Relaxed structures from a DFT study of Pd on Cd's site in CdTe (F-43m)

They can include metastable forms and reference structures, such as a clean host or a free molecule. Learned potentials proposed many of the starting structures, and made any amorphous part.

A periodic cell (107 Cd, 1 Pd and 108 Te atoms, charge -1, net moment 1 μB), relaxed in HSE06:
216
Lattice="0 0 19.6721 0 19.6724 0 -19.6724 0 0" pbc="T T T"
Cd -13.13 0.003 0.003
Cd -16.399 3.275 0.038
Cd -16.398 9.835 0
Cd -0.003 13.13 0.003
Cd -9.835 16.398 0
Cd -3.275 16.399 0.038
Cd -16.464 16.464 0.003
Pd -0.043 0.044 0.066
Te -18.017 1.558 1.537
Te -1.558 18.017 1.538
Te -11.474 1.64 1.64
Te -4.881 1.627 1.622
Te -14.737 4.935 1.644
Te -8.185 4.909 1.639
Te -1.626 4.881 1.622
Te -18.034 8.19 1.637
Te -11.467 8.198 1.642
Te -4.909 8.186 1.639
Te -14.753 11.473 1.639
Te -8.198 11.467 1.642
Te -1.64 11.474 1.64
Te -4.935 14.737 1.645
Te -11.473 14.753 1.639
Te -8.19 18.034 1.637
Te -18.034 14.751 1.651
Te -14.751 18.035 1.651
Cd -19.598 3.2 3.188
Cd -3.2 19.598 3.188
Cd -16.409 0.044 3.252
Cd -9.833 -0.001 3.274
Cd -13.115 3.28 3.281
Cd -6.526 3.254 3.255
Cd -9.827 6.55 3.274
Cd -3.253 6.526 3.255
Cd -16.394 6.553 3.282
Cd -13.114 9.835 3.278
Cd -6.55 9.827 3.274
Cd 0.001 9.833 3.274
Cd -16.396 13.117 3.275
Cd -9.835 13.114 3.278
Cd -3.28 13.115 3.281
Cd -13.117 16.396 3.275
Cd -6.553 16.394 3.282
Cd -0.044 16.409 3.252
Te -14.744 1.641 4.926
Te -8.185 1.637 4.91
Te -1.621 1.621 4.867
Te -18.038 4.895 4.894
Te -11.467 4.919 4.921
Te -4.907 4.907 4.908
Te -14.753 8.199 4.923
Te -8.192 8.192 4.918
Te -1.637 8.185 4.91
Te -18.032 11.472 4.92
Te -11.476 11.476 4.922
Te -4.919 11.468 4.921
Te -1.641 14.744 4.926
Te -14.753 14.753 4.92
Te -8.199 14.753 4.923
Te -18.03 18.03 4.892
Te -11.471 18.032 4.92
Te -4.895 18.038 4.894
Cd -3.25 3.25 6.517
Cd -16.395 3.281 6.548
Cd -19.663 6.539 6.54
Cd -6.546 6.546 6.546
Cd -16.406 16.406 6.541
Cd -3.281 16.395 6.549
Cd -19.668 19.668 6.524
Cd -6.539 19.663 6.54
Cd -13.114 0 6.559
Cd -9.827 3.272 6.551
Cd -13.114 6.555 6.557
Cd -16.395 9.837 6.562
Cd -9.834 9.834 6.555
Cd -3.272 9.827 6.551
Cd -13.119 13.119 6.561
Cd -6.555 13.114 6.557
Cd 0 13.114 6.559
Cd -9.836 16.395 6.562
Te -18.035 1.635 8.187
Te -11.471 1.64 8.198
Te -4.905 1.637 8.182
Te -14.755 4.919 8.199
Te -8.192 4.917 8.193
Te -1.637 4.905 8.182
Te -18.037 8.192 8.196
Te -11.476 8.199 8.199
Te -4.917 8.192 8.193
Te -14.759 11.481 8.205
Te -8.199 11.476 8.199
Te -1.64 11.471 8.198
Te -18.032 14.758 8.196
Te -11.481 14.759 8.205
Te -4.919 14.755 8.199
Te -14.758 18.032 8.196
Te -8.192 18.037 8.196
Te -1.635 18.035 8.187
Cd -16.402 0.001 9.834
Cd -3.271 -0.001 9.833
Cd -13.118 3.275 9.837
Cd -6.547 3.271 9.823
Cd 0.001 3.271 9.833
Cd -3.271 6.548 9.823
Cd -16.396 6.557 9.839
Cd -9.834 6.555 9.833
Cd -19.667 9.842 9.841
Cd -13.118 9.839 9.839
Cd -6.555 9.834 9.833
Cd -16.399 13.127 9.845
Cd -9.839 13.118 9.839
Cd -3.275 13.118 9.837
Cd -13.127 16.399 9.845
Cd -6.557 16.396 9.839
Cd 0 16.402 9.834
Cd -9.842 19.668 9.841
Te -14.758 1.638 11.478
Te -8.196 1.64 11.466
Te -1.638 1.638 11.478
Te -18.032 4.913 11.475
Te -11.477 4.921 11.474
Te -4.918 4.918 11.466
Te -14.759 8.203 11.479
Te -8.199 8.199 11.474
Te -1.64 8.196 11.466
Te -18.041 11.493 11.49
Te -11.482 11.482 11.481
Te -4.92 11.478 11.474
Te -14.769 14.769 11.494
Te -8.203 14.759 11.479
Te -1.637 14.759 11.478
Te -18.038 18.038 11.482
Te -11.493 18.041 11.49
Te -4.913 18.032 11.475
Cd -6.559 0 13.111
Cd -0.003 0.003 13.139
Cd -16.403 3.267 13.128
Cd -9.837 3.276 13.11
Cd -3.281 3.281 13.117
Cd -13.12 6.559 13.116
Cd -6.556 6.556 13.109
Cd 0 6.559 13.111
Cd -16.399 9.847 13.121
Cd -9.84 9.84 13.115
Cd -3.276 9.837 13.11
Cd -19.667 13.148 13.145
Cd -13.124 13.125 13.121
Cd -6.559 13.12 13.117
Cd -16.409 16.409 13.146
Cd -9.847 16.399 13.121
Cd -3.267 16.403 13.128
Cd -13.148 19.667 13.145
Te -4.93 1.643 14.743
Te -8.201 4.922 14.749
Te -1.643 4.93 14.743
Te -4.922 8.201 14.749
Te -18.042 1.648 14.771
Te -11.474 1.637 14.752
Te -14.754 4.919 14.753
Te -18.032 8.198 14.753
Te -11.482 8.204 14.755
Te -14.767 11.493 14.764
Te -8.204 11.482 14.755
Te -1.637 11.474 14.752
Te -18.062 14.805 14.806
Te -11.493 14.767 14.764
Te -4.918 14.754 14.753
Te -8.198 18.032 14.753
Te -1.648 18.042 14.771
Te -14.805 18.063 14.806
Cd -9.834 0.001 16.397
Cd -3.26 0.057 16.421
Cd -13.119 3.272 16.394
Cd -6.555 3.283 16.389
Cd -0.057 3.26 16.421
Cd -16.404 6.548 16.401
Cd -9.839 6.56 16.391
Cd -3.283 6.555 16.389
Cd -13.125 9.847 16.395
Cd -6.56 9.839 16.391
Cd -0.001 9.834 16.397
Cd -16.408 13.143 16.405
Cd -9.846 13.125 16.395
Cd -3.272 13.119 16.394
Cd -13.142 16.408 16.405
Cd -6.547 16.404 16.401
Cd -19.668 16.486 16.495
Cd -16.486 19.668 16.495
Te -8.19 1.637 18.033
Te -1.567 1.567 18.05
Te -14.753 1.651 18.038
Te -18.029 4.904 18.027
Te -11.472 4.918 18.03
Te -4.911 4.912 18.031
Te -14.755 8.198 18.03
Te -8.198 8.198 18.033
Te -1.637 8.19 18.033
Te -18.036 11.478 18.035
Te -11.489 11.489 18.037
Te -4.918 11.473 18.03
Te -8.198 14.755 18.03
Te -1.651 14.754 18.038
Te -11.478 18.036 18.035
Te -4.904 18.03 18.027
Te -14.792 14.792 18.056
Te -18.171 18.172 18.209
Cd -3.221 3.221 19.596
Cd -9.832 3.275 19.67
Cd -19.668 6.532 19.667
Cd -6.55 6.55 19.665
Cd -13.109 6.564 19.669
Cd -9.842 9.843 19.667
Cd -3.275 9.833 19.67
Cd -13.139 13.139 19.669
Cd -6.563 13.109 19.669
Cd -6.532 19.669 19.667

A periodic cell (107 Cd, 1 Pd and 108 Te atoms, net moment 2 μB), relaxed in HSE06:
216
Lattice="0 0 19.6721 0 19.6724 0 -19.6724 0 0" pbc="T T T"
Cd -9.834 3.277 -0.001
Cd -13.141 6.531 0.005
Cd -6.568 6.569 0
Cd -16.395 9.832 0.002
Cd -9.843 9.843 0.005
Cd -3.277 9.834 -0.001
Cd -19.665 13.11 0.007
Cd -13.122 13.122 0.005
Cd -6.53 13.141 0.005
Cd -16.395 16.396 0.032
Cd -9.832 16.394 0.002
Cd -13.109 19.665 0.007
Te -1.458 18.12 1.549
Te -18.116 1.457 1.552
Te -11.472 1.638 1.641
Te -4.901 1.643 1.623
Te -14.799 4.871 1.624
Te -8.192 4.914 1.64
Te -1.642 4.899 1.623
Te -18.035 8.191 1.637
Te -11.484 8.181 1.632
Te -4.913 8.192 1.64
Te -14.748 11.466 1.641
Te -8.18 11.484 1.632
Te -1.638 11.472 1.641
Te -11.466 14.748 1.641
Te -4.871 14.8 1.623
Te -8.191 18.035 1.637
Te -18.017 14.73 1.655
Te -14.728 18.017 1.655
Cd -3.209 0.003 3.206
Cd -0.002 3.208 3.207
Cd -9.832 -0.002 3.278
Cd -13.126 3.272 3.271
Cd -6.545 3.27 3.272
Cd -16.401 6.541 3.272
Cd -3.269 6.545 3.271
Cd -9.837 6.551 3.275
Cd -19.67 9.832 3.278
Cd -13.111 9.825 3.28
Cd -6.551 9.837 3.275
Cd -16.379 13.096 3.293
Cd -9.824 13.111 3.28
Cd -3.271 13.127 3.27
Cd -19.642 16.406 3.263
Cd -13.096 16.379 3.294
Cd -6.541 16.401 3.272
Cd -16.403 19.641 3.265
Te -14.771 1.627 4.9
Te -8.189 1.637 4.914
Te -1.628 1.628 4.913
Te -18.049 4.87 4.871
Te -11.483 4.91 4.91
Te -4.913 4.914 4.914
Te -14.761 8.183 4.912
Te -8.196 8.196 4.911
Te -1.636 8.189 4.914
Te -18.032 11.466 4.925
Te -11.471 11.471 4.916
Te -4.909 11.484 4.91
Te -14.744 14.744 4.928
Te -8.183 14.761 4.912
Te -1.626 14.774 4.899
Te -18.018 18.019 4.938
Te -11.466 18.032 4.925
Te -4.87 18.05 4.871
Cd -16.402 3.272 6.545
Cd -3.273 3.273 6.549
Cd -19.666 6.53 6.531
Cd -19.669 13.126 6.547
Cd -3.271 16.403 6.544
Cd -13.125 19.669 6.548
Cd -6.529 19.667 6.531
Cd -9.839 3.273 6.551
Cd -13.118 6.55 6.555
Cd -6.556 6.556 6.55
Cd -16.393 9.825 6.562
Cd -9.833 9.833 6.557
Cd -3.273 9.839 6.55
Cd -13.106 13.107 6.566
Cd -6.55 13.118 6.555
Cd -16.381 16.381 6.573
Cd -9.824 16.393 6.562
Cd -19.665 19.666 6.56
Te -18.032 1.637 8.199
Te -11.484 1.636 8.19
Te -4.912 1.636 8.191
Te -14.763 4.91 8.189
Te -8.201 4.918 8.188
Te -1.636 4.913 8.191
Te -18.041 8.18 8.188
Te -11.479 8.195 8.193
Te -4.918 8.201 8.188
Te -14.757 11.471 8.201
Te -8.194 11.479 8.193
Te -1.635 11.484 8.189
Te -18.032 14.75 8.206
Te -11.471 14.757 8.201
Te -4.909 14.764 8.189
Te -14.75 18.032 8.205
Te -8.18 18.041 8.188
Te -1.637 18.032 8.199
Cd -3.276 0.001 9.839
Cd -13.124 3.272 9.835
Cd -6.561 3.276 9.825
Cd -0.001 3.276 9.839
Cd -16.398 6.55 9.836
Cd -9.839 6.556 9.833
Cd -3.276 6.562 9.825
Cd -19.668 9.843 9.829
Cd -13.116 9.833 9.839
Cd -6.555 9.84 9.833
Cd -16.394 13.112 9.847
Cd -9.833 13.116 9.839
Cd -3.272 13.124 9.834
Cd -19.67 16.396 9.84
Cd -13.112 16.393 9.847
Cd -6.55 16.398 9.836
Cd -16.396 19.67 9.84
Cd -9.843 19.668 9.828
Te -14.76 1.637 11.485
Te -8.205 1.64 11.466
Te -1.64 1.64 11.479
Te -18.033 4.912 11.482
Te -11.485 4.918 11.47
Te -4.926 4.926 11.46
Te -14.762 8.195 11.476
Te -8.202 8.202 11.469
Te -1.64 8.205 11.467
Te -18.04 11.484 11.491
Te -11.479 11.479 11.477
Te -4.917 11.485 11.47
Te -14.761 14.761 11.488
Te -8.195 14.762 11.476
Te -1.636 14.76 11.485
Te -18.036 18.036 11.482
Te -11.484 18.04 11.491
Te -4.912 18.033 11.482
Cd -6.566 0.002 13.106
Cd -0.003 0.003 13.125
Cd -16.404 3.267 13.131
Cd -9.847 3.277 13.109
Cd -3.289 3.289 13.103
Cd -13.123 6.556 13.116
Cd -6.562 6.563 13.109
Cd -0.002 6.565 13.107
Cd -16.398 9.836 13.12
Cd -9.839 9.839 13.116
Cd -3.276 9.847 13.109
Cd -19.666 13.141 13.141
Cd -13.117 13.117 13.121
Cd -6.555 13.123 13.116
Cd -16.4 16.4 13.131
Cd -9.837 16.398 13.12
Cd -3.267 16.404 13.131
Cd -13.141 19.667 13.141
Te -4.937 1.655 14.736
Te -8.212 4.927 14.745
Te -1.655 4.935 14.737
Te -4.926 8.212 14.745
Te -18.051 1.64 14.778
Te -11.48 1.636 14.758
Te -14.759 4.913 14.759
Te -18.033 8.191 14.759
Te -11.484 8.201 14.753
Te -14.762 11.481 14.761
Te -8.201 11.484 14.753
Te -1.636 11.481 14.758
Te -18.048 14.799 14.801
Te -11.481 14.762 14.761
Te -4.913 14.759 14.759
Te -14.798 18.048 14.801
Te -8.192 18.033 14.758
Te -1.64 18.051 14.778
Cd -9.834 0.001 16.395
Cd -3.284 0.052 16.392
Cd -13.122 3.274 16.398
Cd -6.571 3.289 16.382
Cd -0.053 3.281 16.394
Cd -16.403 6.544 16.404
Cd -9.847 6.562 16.395
Cd -3.289 6.57 16.383
Cd -13.123 9.837 16.399
Cd -6.562 9.847 16.395
Cd 0 9.834 16.395
Cd -16.401 13.125 16.399
Cd -9.838 13.122 16.399
Cd -3.273 13.123 16.398
Cd -13.125 16.401 16.399
Cd -6.545 16.402 16.402
Cd -16.46 0 16.465
Cd 0.001 16.462 16.465
Te -14.756 1.628 18.044
Te -8.194 1.641 18.031
Te -1.638 1.634 18.05
Te -18.05 4.899 18.032
Te -11.481 4.914 18.036
Te -4.941 4.941 18.015
Te -14.759 8.188 18.035
Te -8.206 8.207 18.031
Te -1.641 8.194 18.031
Te -18.031 11.472 18.034
Te -11.482 11.481 18.035
Te -4.913 11.481 18.036
Te -14.766 14.766 18.043
Te -8.189 14.759 18.035
Te -1.628 14.757 18.044
Te -11.472 18.031 18.034
Te -4.9 18.05 18.031
Te -18.107 18.108 18.218
Pd -0.054 0.058 19.602
Cd -3.291 3.291 19.623
Cd -6.551 0.003 19.669
Cd -16.461 3.21 19.669
Cd -0.003 6.55 19.67
Cd -3.211 16.462 19.668

A periodic cell (107 Cd, 1 Pd and 108 Te atoms, charge +1, net moment 3 μB), relaxed in HSE06:
216
Lattice="0 0 19.6721 0 19.6724 0 -19.6724 0 0" pbc="T T T"
Cd -13.099 0 0.001
Cd -6.575 0 0
Cd -9.836 3.281 0
Cd -3.256 3.256 0.028
Cd -13.129 6.543 0.001
Cd -6.541 6.541 -0.002
Cd 0 6.575 0
Cd -16.392 9.837 0
Cd -9.836 9.836 -0.001
Cd -3.28 9.836 0
Cd -13.13 13.13 -0.002
Cd -6.544 13.129 0.001
Cd 0.001 13.099 0.001
Cd -16.415 16.416 0.021
Cd -9.837 16.392 0
Pd -19.664 19.664 0.009
Te -18.133 1.548 1.539
Te -1.548 18.133 1.54
Te -11.472 1.64 1.641
Te -4.923 1.634 1.635
Te -14.783 4.889 1.636
Te -8.194 4.917 1.637
Te -1.634 4.923 1.635
Te -18.031 8.2 1.641
Te -11.484 8.189 1.635
Te -4.916 8.194 1.637
Te -14.756 11.479 1.637
Te -8.189 11.484 1.635
Te -1.64 11.473 1.641
Te -18.038 14.753 1.634
Te -11.479 14.756 1.637
Te -4.89 14.783 1.636
Te -14.753 18.039 1.634
Te -8.2 18.032 1.641
Cd -9.837 0 3.281
Cd -3.263 0.026 3.262
Cd -13.115 3.276 3.277
Cd -6.563 3.285 3.284
Cd -0.027 3.263 3.262
Cd -16.397 6.558 3.276
Cd -9.837 6.558 3.277
Cd -3.285 6.563 3.284
Cd -13.115 9.836 3.276
Cd -6.558 9.838 3.277
Cd 0 9.837 3.281
Cd -16.389 13.113 3.283
Cd -9.836 13.115 3.276
Cd -3.276 13.115 3.276
Cd -19.651 16.415 3.257
Cd -13.112 16.39 3.283
Cd -6.558 16.396 3.276
Cd -16.416 19.651 3.257
Te -14.784 1.635 4.888
Te -8.194 1.637 4.917
Te -1.635 1.634 4.922
Te -18.037 4.889 4.889
Te -11.479 4.914 4.914
Te -4.917 4.918 4.918
Te -14.758 8.193 4.914
Te -8.197 8.197 4.916
Te -1.637 8.194 4.917
Te -18.035 11.479 4.916
Te -11.476 11.476 4.916
Te -4.914 11.479 4.914
Te -14.755 14.755 4.917
Te -8.193 14.758 4.914
Te -1.635 14.784 4.888
Te -18.039 18.039 4.919
Te -11.479 18.035 4.916
Te -4.89 18.036 4.89
Cd -13.13 0.002 6.542
Cd -6.544 -0.001 6.544
Cd 0.001 6.543 6.543
Cd -0.001 13.13 6.542
Cd 0.001 -0.001 6.573
Cd -16.396 3.276 6.557
Cd -9.838 3.277 6.559
Cd -3.285 3.285 6.562
Cd -13.116 6.557 6.557
Cd -6.56 6.56 6.56
Cd -16.396 9.836 6.557
Cd -9.837 9.837 6.557
Cd -3.277 9.838 6.558
Cd -13.113 13.113 6.559
Cd -6.557 13.116 6.557
Cd -16.389 16.39 6.56
Cd -9.836 16.396 6.557
Cd -3.276 16.396 6.557
Te -18.032 1.64 8.2
Te -11.483 1.633 8.189
Te -4.916 1.637 8.194
Te -14.758 4.914 8.193
Te -8.196 4.915 8.198
Te -1.637 4.916 8.194
Te -18.038 8.189 8.189
Te -11.476 8.195 8.196
Te -4.915 8.196 8.198
Te -14.757 11.476 8.197
Te -8.195 11.476 8.196
Te -1.633 11.484 8.189
Te -18.035 14.756 8.193
Te -11.475 14.757 8.197
Te -4.914 14.758 8.193
Te -14.756 18.035 8.193
Te -8.189 18.038 8.189
Te -1.64 18.032 8.2
Cd -16.391 0 9.835
Cd -9.836 0.001 9.837
Cd -3.281 0 9.836
Cd -13.114 3.277 9.834
Cd -6.558 3.277 9.839
Cd 0 3.281 9.836
Cd -16.396 6.558 9.835
Cd -9.836 6.558 9.836
Cd -3.277 6.558 9.838
Cd -13.115 9.837 9.836
Cd -6.557 9.836 9.836
Cd -0.001 9.836 9.836
Cd -16.396 13.115 9.836
Cd -9.837 13.115 9.836
Cd -3.277 13.114 9.835
Cd -13.115 16.396 9.836
Cd -6.558 16.396 9.835
Cd 0 16.392 9.835
Te -14.755 1.637 11.478
Te -8.187 1.633 11.485
Te -1.64 1.64 11.473
Te -18.035 4.917 11.478
Te -11.475 4.915 11.476
Te -4.913 4.913 11.481
Te -14.757 8.197 11.476
Te -8.195 8.195 11.477
Te -1.633 8.188 11.485
Te -18.038 11.484 11.483
Te -11.476 11.476 11.477
Te -4.914 11.475 11.476
Te -14.758 14.758 11.479
Te -8.197 14.757 11.476
Te -1.637 14.756 11.478
Te -18.031 18.032 11.472
Te -11.483 18.038 11.483
Te -4.917 18.035 11.478
Cd -13.129 0 13.129
Cd -6.541 0.002 13.131
Cd 0 0 13.097
Cd -16.388 3.285 13.109
Cd -9.834 3.277 13.114
Cd -3.275 3.275 13.118
Cd -0.002 6.541 13.131
Cd -13.112 6.56 13.112
Cd -6.556 6.556 13.116
Cd -16.396 9.838 13.114
Cd -9.836 9.836 13.115
Cd -3.276 9.834 13.114
Cd -13.116 13.116 13.115
Cd -6.56 13.112 13.112
Cd 0.001 13.129 13.129
Cd -16.396 16.397 13.114
Cd -9.837 16.396 13.114
Cd -3.285 16.388 13.109
Te -18.037 1.634 14.749
Te -1.634 18.037 14.75
Te -11.478 1.637 14.756
Te -4.884 1.633 14.788
Te -14.754 4.918 14.755
Te -8.191 4.913 14.759
Te -1.632 4.885 14.788
Te -18.035 8.194 14.756
Te -11.475 8.196 14.758
Te -4.913 8.191 14.759
Te -14.758 11.479 14.758
Te -8.196 11.475 14.758
Te -1.637 11.478 14.756
Te -18.036 14.783 14.783
Te -11.479 14.758 14.758
Te -4.917 14.754 14.755
Te -14.783 18.037 14.783
Te -8.194 18.035 14.756
Cd -16.41 0.027 16.409
Cd -9.836 0 16.392
Cd -19.644 3.256 16.416
Cd -13.11 3.285 16.388
Cd -6.554 3.275 16.397
Cd -16.388 6.563 16.387
Cd -9.834 6.558 16.395
Cd -3.275 6.555 16.397
Cd -13.114 9.838 16.396
Cd -6.558 9.834 16.396
Cd 0 9.836 16.392
Cd -16.396 13.115 16.397
Cd -9.838 13.114 16.395
Cd -3.284 13.11 16.388
Cd -13.115 16.396 16.396
Cd -6.563 16.388 16.387
Cd -0.026 16.411 16.409
Cd -3.256 19.645 16.416
Te -14.75 1.635 18.038
Te -8.2 1.641 18.032
Te -18.037 4.923 18.038
Te -11.478 4.917 18.035
Te -4.884 4.885 18.04
Te -14.756 8.194 18.036
Te -8.187 8.188 18.039
Te -1.64 8.2 18.032
Te -18.032 11.473 18.032
Te -11.483 11.483 18.039
Te -4.916 11.478 18.035
Te -14.784 14.785 18.037
Te -8.194 14.755 18.035
Te -1.634 14.751 18.038
Te -11.473 18.032 18.032
Te -4.923 18.037 18.038
Te -1.528 1.529 18.143
Te -18.133 18.134 18.124
Cd -16.41 3.263 19.646
Cd -3.263 16.41 19.646

A periodic cell (107 Cd, 1 Pd and 108 Te atoms, charge +1, net moment 3 μB), relaxed in HSE06:
216
Lattice="0 0 19.6721 0 19.6724 0 -19.6724 0 0" pbc="T T T"
Cd -13.099 0.001 -0.001
Cd -6.576 0.001 -0.001
Cd -9.837 3.281 -0.001
Cd -3.256 3.257 0.027
Cd -13.129 6.544 0
Cd 0 6.576 -0.001
Cd -16.392 9.837 0
Cd -9.836 9.836 -0.002
Cd -3.281 9.837 -0.001
Cd -6.544 13.13 0
Cd 0 13.1 -0.001
Cd -16.415 16.416 0.021
Cd -9.837 16.392 0
Pd -19.665 19.664 0.008
Te -18.133 1.548 1.538
Te -1.548 18.133 1.539
Te -11.473 1.641 1.64
Te -4.923 1.635 1.635
Te -14.783 4.89 1.635
Te -8.194 4.917 1.636
Te -1.634 4.923 1.635
Te -18.032 8.201 1.64
Te -11.484 8.19 1.634
Te -4.917 8.195 1.636
Te -14.757 11.48 1.637
Te -8.189 11.484 1.634
Te -1.64 11.473 1.64
Te -18.039 14.754 1.633
Te -11.479 14.757 1.637
Te -4.89 14.783 1.635
Te -14.753 18.04 1.633
Te -8.2 18.032 1.64
Cd -9.837 0.001 3.28
Cd -3.263 0.027 3.261
Cd -13.116 3.277 3.275
Cd -6.563 3.286 3.284
Cd -0.027 3.263 3.261
Cd -16.396 6.558 3.275
Cd -9.838 6.559 3.276
Cd -3.285 6.564 3.284
Cd -13.115 9.837 3.276
Cd -6.558 9.838 3.276
Cd 0 9.837 3.28
Cd -16.39 13.113 3.282
Cd -9.837 13.116 3.275
Cd -3.276 13.116 3.275
Cd -19.651 16.415 3.257
Cd -13.113 16.39 3.282
Cd -6.558 16.397 3.276
Cd -16.415 19.651 3.257
Te -14.785 1.636 4.887
Te -8.195 1.637 4.916
Te -1.635 1.635 4.921
Te -18.037 4.89 4.889
Te -11.48 4.915 4.914
Te -4.918 4.918 4.917
Te -14.758 8.194 4.914
Te -8.197 8.197 4.915
Te -1.637 8.195 4.916
Te -18.035 11.48 4.915
Te -11.476 11.476 4.915
Te -4.914 11.48 4.914
Te -14.756 14.756 4.916
Te -8.194 14.759 4.914
Te -1.636 14.785 4.887
Te -18.039 18.039 4.919
Te -11.479 18.036 4.915
Te -4.89 18.037 4.889
Cd -13.131 0.002 6.541
Cd -6.544 0 6.543
Cd 0 6.544 6.543
Cd -0.002 13.131 6.541
Cd 0 0.001 6.573
Cd -16.397 3.277 6.556
Cd -9.838 3.277 6.558
Cd -3.285 3.285 6.561
Cd -13.116 6.558 6.556
Cd -6.56 6.561 6.56
Cd -16.397 9.837 6.557
Cd -9.837 9.837 6.557
Cd -3.277 9.839 6.558
Cd -13.114 13.114 6.558
Cd -6.558 13.116 6.556
Cd -16.39 16.39 6.559
Cd -9.836 16.397 6.557
Cd -3.276 16.397 6.556
Te -18.032 1.641 8.199
Te -11.484 1.633 8.188
Te -4.917 1.637 8.193
Te -14.758 4.915 8.192
Te -8.197 4.915 8.197
Te -1.637 4.917 8.193
Te -18.038 8.19 8.188
Te -11.477 8.196 8.195
Te -4.915 8.197 8.197
Te -14.757 11.476 8.196
Te -8.196 11.477 8.195
Te -1.633 11.484 8.188
Te -18.035 14.757 8.192
Te -11.476 14.757 8.196
Te -4.914 14.759 8.192
Te -14.757 18.036 8.192
Te -8.189 18.039 8.188
Te -1.64 18.032 8.199
Cd -16.392 0.001 9.835
Cd -9.836 0.002 9.836
Cd -3.281 0.001 9.835
Cd -13.114 3.277 9.834
Cd -6.558 3.277 9.838
Cd 0 3.281 9.835
Cd -16.396 6.559 9.834
Cd -9.836 6.558 9.836
Cd -3.277 6.558 9.838
Cd -13.116 9.837 9.835
Cd -6.558 9.837 9.836
Cd -0.001 9.836 9.836
Cd -16.397 13.116 9.835
Cd -9.837 13.116 9.835
Cd -3.277 13.115 9.834
Cd -13.115 16.397 9.835
Cd -6.558 16.397 9.834
Cd 0 16.392 9.835
Te -14.756 1.637 11.477
Te -8.188 1.634 11.484
Te -1.641 1.641 11.472
Te -18.036 4.917 11.478
Te -11.475 4.915 11.475
Te -4.913 4.913 11.48
Te -14.757 8.197 11.475
Te -8.195 8.196 11.477
Te -1.633 8.188 11.484
Te -18.038 11.484 11.483
Te -11.477 11.477 11.476
Te -4.915 11.475 11.475
Te -14.758 14.759 11.478
Te -8.197 14.757 11.475
Te -1.637 14.756 11.477
Te -18.032 18.032 11.472
Te -11.484 18.039 11.483
Te -4.917 18.036 11.478
Cd -13.129 0 13.128
Cd -6.541 0.003 13.131
Cd 0 0.001 13.096
Cd -16.388 3.286 13.109
Cd -9.834 3.277 13.114
Cd -3.275 3.276 13.117
Cd -0.002 6.541 13.131
Cd -13.112 6.561 13.111
Cd -6.556 6.557 13.116
Cd -16.396 9.838 13.113
Cd -9.836 9.837 13.114
Cd -3.277 9.834 13.114
Cd -13.116 13.116 13.114
Cd -6.56 13.113 13.111
Cd 0 13.13 13.128
Cd -16.396 16.397 13.114
Cd -9.838 16.397 13.114
Cd -3.286 16.389 13.109
Te -18.037 1.635 14.749
Te -1.634 18.038 14.749
Te -11.478 1.638 14.755
Te -4.885 1.633 14.787
Te -14.755 4.918 14.754
Te -8.192 4.913 14.759
Te -1.633 4.885 14.787
Te -18.036 8.195 14.755
Te -11.475 8.197 14.757
Te -4.913 8.192 14.759
Te -14.758 11.48 14.758
Te -8.197 11.475 14.757
Te -1.637 11.479 14.755
Te -18.037 14.784 14.782
Te -11.479 14.759 14.758
Te -4.918 14.755 14.754
Te -14.783 18.038 14.782
Te -8.194 18.036 14.755
Cd -16.411 0.027 16.409
Cd -9.837 0.001 16.391
Cd -19.645 3.257 16.415
Cd -13.11 3.285 16.387
Cd -6.555 3.276 16.396
Cd -16.388 6.564 16.386
Cd -9.834 6.558 16.395
Cd -3.275 6.555 16.396
Cd -13.114 9.839 16.395
Cd -6.558 9.834 16.395
Cd 0 9.837 16.391
Cd -16.397 13.116 16.396
Cd -9.838 13.114 16.395
Cd -3.285 13.111 16.387
Cd -13.116 16.397 16.395
Cd -6.563 16.389 16.386
Cd -0.027 16.412 16.409
Cd -3.256 19.645 16.416
Te -14.751 1.635 18.037
Te -8.2 1.641 18.031
Te -18.037 4.923 18.037
Te -11.478 4.917 18.035
Te -4.885 4.885 18.039
Te -14.756 8.195 18.035
Te -8.188 8.188 18.039
Te -1.641 8.201 18.031
Te -18.032 11.473 18.031
Te -11.484 11.484 18.039
Te -4.917 11.479 18.035
Te -14.785 14.785 18.036
Te -8.194 14.756 18.035
Te -1.635 14.751 18.037
Te -11.473 18.032 18.031
Te -4.923 18.038 18.037
Te -1.528 1.529 18.143
Te -18.133 18.134 18.124
Cd -16.411 3.263 19.645
Cd -3.263 16.412 19.645
Cd -6.541 6.541 19.67
Cd -13.131 13.131 19.67

The perfect supercell (32 Cd and 32 Te atoms), relaxed in HSE06:
64
Lattice="0 0 13.1147 0 13.1149 0 -13.1149 0 0" pbc="T T T"
Te -11.474 1.638 1.641
Te -4.916 1.638 1.641
Te -8.195 4.916 1.641
Te -1.638 4.916 1.641
Te -11.474 8.195 1.641
Te -4.916 8.195 1.641
Te -8.195 11.474 1.641
Te -1.638 11.474 1.641
Cd -9.838 0.002 3.277
Cd -3.28 0.002 3.277
Cd -6.559 3.28 3.277
Cd -0.002 3.28 3.277
Cd -9.838 6.559 3.277
Cd -3.28 6.559 3.277
Cd -6.559 9.838 3.277
Cd -0.002 9.838 3.277
Te -8.195 1.638 4.92
Te -1.638 1.638 4.92
Te -11.474 4.916 4.92
Te -4.916 4.916 4.92
Te -8.195 8.195 4.92
Te -1.638 8.195 4.92
Te -11.474 11.474 4.92
Te -4.916 11.474 4.92
Cd -6.559 0.002 6.556
Cd -0.002 0.002 6.556
Cd -9.838 3.28 6.556
Cd -3.28 3.28 6.556
Cd -6.559 6.559 6.556
Cd -0.002 6.559 6.556
Cd -9.838 9.838 6.556
Cd -3.28 9.838 6.556
Te -11.474 1.638 8.198
Te -4.916 1.638 8.198
Te -8.195 4.916 8.198
Te -1.638 4.916 8.198
Te -11.474 8.195 8.198
Te -4.916 8.195 8.198
Te -8.195 11.474 8.198
Te -1.638 11.474 8.198
Cd -9.838 0.002 9.834
Cd -3.28 0.002 9.834
Cd -6.559 3.28 9.834
Cd -0.002 3.28 9.834
Cd -9.838 6.559 9.834
Cd -3.28 6.559 9.834
Cd -6.559 9.838 9.834
Cd -0.002 9.838 9.834
Te -8.195 1.638 11.477
Te -1.638 1.638 11.477
Te -11.474 4.916 11.477
Te -4.916 4.916 11.477
Te -8.195 8.195 11.477
Te -1.638 8.195 11.477
Te -11.474 11.474 11.477
Te -4.916 11.474 11.477
Cd -6.559 0.002 13.113
Cd -0.002 0.002 13.113
Cd -9.838 3.28 13.113
Cd -3.28 3.28 13.113
Cd -6.559 6.559 13.113
Cd -0.002 6.559 13.113
Cd -9.838 9.838 13.113
Cd -3.28 9.838 13.113
